Computed values

LaCo4Ni (Cmmm)
functional: DFT-PBEsol
remark: doubtful: the cell and its end members may not have kept one structure
E_mix (ref. LaNi₅ and LaCo₅, both P6/mmm): -0.895 meV atom⁻¹